Simulation summary

LAK ΔSCF on r2SCAN geometries predicts that an O atom (neighbours Ga at 1.86 Å (which has 4 O), In at 2.20 Å (5 O), In at 2.32 Å (5 O), In at 2.43 Å (5 O); 2.75 Å from the defect) at an O vacancy holding one H (charge +1; as H on metal; the missing O was bonded to 1 In, 1 Ga and 1 Zn; nearest metals Zn at 1.8 Å, In at 2.0 Å, Ga at 2.8 Å, Zn at 3.0 Å and Zn at 3.3 Å) in low-density amorphous InGaZnO4 (5.24 g/cm³) (remark: not checked against measurements; a learned potential made the glass; the structure isn't a minimum in HSE06; without the cell's charged background, about 0.2 eV higher per unit of positive charge) has a core-level O 1s binding-energy shift (relative to its element's mean in the defect-free film) of 0.15 eV.
HSE06 on r2SCAN geometries predicts that La_i in a-SiBCN:H (8% H) (E_F at midgap) (remark: not checked against measurements; the glass is a bond-switching model; the guest binds to a flaw of the glass in some cells) has a most stable charge state of 1 e.
optB88-vdW//rev-vdW-DF2 predicts that Ti3O in P-31c (remark: not checked against measurements) has a harmonic free energy of formation at 200 °C (from solid Ti and O2 gas at 1 bar) of -1.385 eV/atom, a harmonic free energy of formation at 300 °C (from solid Ti and O2 gas at 1 bar) of -1.357 eV/atom and a harmonic free energy of formation at 400 °C (from solid Ti and O2 gas at 1 bar) of -1.329 eV/atom.
DD-PBE0 on HSE06 geometries predicts that the point defect Cr_Si in 4H-silicon carbide (4H polytype, charge 0, spin 1, on the quasi-cubic site of Si, about C3v symmetry) has a net spin on all the C atoms of -0.23 electrons, a net spin on all the Cr atoms of 2.12 electrons and a net spin on all the Si atoms of 0.11 electrons.
PBE0-D3(BJ) predicts that the gas-phase reaction Rh(MeCp)(CO)2 + H2 → RhH(CO)2 + MeCpH has a magnitude of the transition state's imaginary frequency of 1107 cm-1, a H-H distance in the transition state (breaking bond) of 1.081 Å, a Rh-C distance in the transition state (breaking bond) of 2.850 Å, a C-H distance in the transition state (forming bond) of 1.444 Å and a Rh-H distance in the transition state (forming bond) of 1.681 Å.
transition-state theory on r2SCAN+rVV10 (no better than guessing on published processes) predicts that the initial uptake of bis(tert-butylimido)bis(dimethylamido)molybdenum after the inhibitor 3-hexyne (100 Pa; a layer with a one-molecule gap in each cell wherever it stays) on bare (100) face of TiN vs. amorphous SiO2 with 4.1 OH per nm² (precursor partial pressure 10 Pa) (remark: this method missed its lab check on sticking probabilities; first steps on ideal surfaces, not a film's selectivity; one patch of a glass that a learned potential made; the limits are for a further step that takes 1 s or no time; the slab has a lower form; this approach missed its lab check on selectivity; uptake on SiO2 may be too high; uptake on TiN(100) is rough) has a lower limit of log10 of the uptake rate on TiN(100) over that on SiO2 (150 °C) of -18.6, a lower limit of log10 of the uptake rate on TiN(100) over that on SiO2 (250 °C) of -19.4, a lower limit of log10 of the uptake rate on TiN(100) over that on SiO2 (350 °C) of -20.0, a upper limit of log10 of the uptake rate on TiN(100) over that on SiO2 (150 °C) of -16.3, a upper limit of log10 of the uptake rate on TiN(100) over that on SiO2 (250 °C) of -15.4 and a upper limit of log10 of the uptake rate on TiN(100) over that on SiO2 (350 °C) of -14.7.
rev-vdW-DF2 gives Si substituting for one Zr atom at a depth of 1.1 Å in Si-terminated ZrSi2(021) (axes c < a < b) (remark: this method missed its lab check on pure metals; reference state: metastable, as a structure with a displaced host atom lies lower) a segregation energy (from the like site 4.6 Å deep, negative if this site is favored) of -1.26 eV.
DFT-PBEsol gives the surface step with line direction [001] on the (110) plane of ruthenium aluminide in Pm-3m (unreconstructed single-layer step, vicinal (320) surface, terrace width 10.5 Å, second most stable edge termination in PBEsol at mid-range chemical potentials, lowest-coordinated atom Ru (CN 8), deficit of 0.5 Al atoms per period relative to bulk and terraces) a lowering of the step energy by relaxation (per period) of 201 meV, a number of missing neighbours per period (within 3.09 Å, beyond the terraces') of 2, a step period of 2.98 Å and a step height of 2.11 Å.
ωB97M-V//ωB97X-D3(BJ) gives the gas-phase dissociation SnMe2(vinyl)⁺ → SnMe2⁺ + C2H3 (remark: not checked against measurements) a dissociation energy at 0 K of 3.41 eV.
DFT (r2SCAN) predicts that wurtzite AlN co-doped with Ca (8.33% of cation sites) and Ti (8.33% of cation sites) ((0001) film, +1% biaxial strain, one Al40Ca4Ti4N48 SQS) (remark: not checked against measurements) has a longitudinal sound speed along c at open circuit of 9.71 km/s.
rev-vdW-DF2 gives solid Bi(Me)3 (molecular crystal, space group P-1, 2 formula units per primitive cell) a mean Bi-C bond length of 2.290 Å, a shortest intermolecular H-H contact of 2.36 Å, a shortest intermolecular C-H contact of 3.11 Å, a shortest intermolecular C-C contact of 3.82 Å and a shortest intermolecular Bi-Bi contact of 3.92 Å.
PBEsol ΔSCF on r2SCAN+rVV10 geometries predicts that a Si atom (in SiH2; bonded to 2 H, and to 2 Si and Ti of the surface) of reacted SiH2I2 (split into SiH2 (on Si and Ti) and 2 × I (on Ti)) on clean C54-TiSi2(001) slab (adsorbed at an areal density of 0.64/nm²) (remark: its lab check passed, but had no case like this; the thin slab distorts; the surface is metastable, as it has a lower form; other products may be lower) has a core-level Si 2p3/2 binding energy (from the Fermi level, calibrated to one measured line) of 99.52 eV and a core-level Si 2p3/2 binding-energy shift (relative to the substrate's own line) of 0.36 eV.
HSE06 on r2SCAN geometries predicts that an O atom (bonded to 3 In and 1 Zn; 2.36 Å from the defect) at interstitial H (charge -1; as H on metal; nearest metals In at 1.9 Å, In at 1.9 Å, Zn at 2.7 Å, In at 3.2 Å and In at 3.3 Å) in amorphous In-Ga-Zn oxide (In:Ga:Zn = 3:2:1) (remark: such values missed their lab check; a learned potential made the glass; usually not the lowest form at this charge) has a quadrupole coupling C_Q of ¹⁷O of -1.92 MHz.
harmonic transition-state theory on rev-vdW-DF2 predicts that the elementary step NiI2* + * → NiI* + I* on Ni(111) (remark: this method missed its lab check on barriers; the saddle has no imaginary mode on a rigid slab) has a log10 of the forward rate constant in s⁻¹ (200 °C) of 8.8, a log10 of the forward rate constant in s⁻¹ (300 °C) of 9.4, a log10 of the forward rate constant in s⁻¹ (400 °C) of 9.9 and a log10 of the backward rate constant in s⁻¹ (300 °C, per site at unit coverages) of 11.6.
ωB97M-V/C-PCM//B3LYP-D4 predicts that the aqueous cleavage of the Si-F bond of Si(OH)2F-F by water (3 further explicit waters, in pure water, associative path) (remark: this method missed its lab check; the change with temperature is unreliable) has a log10 of the Eyring rate per bond in s⁻¹ (80 °C, in pure water) of 3.2 and a log10 of the Eyring rate per bond in s⁻¹ (160 °C, in pure water) of 3.4.
ωB97M(2)//PBE0-D3(BJ) predicts that the gas-phase reaction Mg(vinyl)2 → MgH(vinyl) + C2H2 (remark: not checked against measurements) has an activation enthalpy at 298 K (one step) of 193.5 kJ/mol.